DFT results

Sr2Rh in Fm-3m, r2SCAN structure / PBEsol (remark: the lattice has imaginary phonons at 295 K in one or more functionals) / ρλ at constant λ 16.8 ×10⁻¹⁶ Ω m²
Ge1 Li1 in #141, r2SCAN structure / LAK / resistivity–mean free path product for transport along a, constant-λ approximation 17.1 ×10⁻¹⁶ Ω m² / ρ₀λ product along c (constant mean free path approximation) 21.1 ×10⁻¹⁶ Ω m² / resistivity scaling figure of merit ρλ (constant-λ approximation, from orientation-averaged σ) 18.2 ×10⁻¹⁶ Ω m²